TiNF (space group P4/nmm) | r²SCAN | calculated band gap: 0.80 eV
Pd2MnSn (space group P4/mmm) | GGA-PBE | calculated band gap: 0.00 eV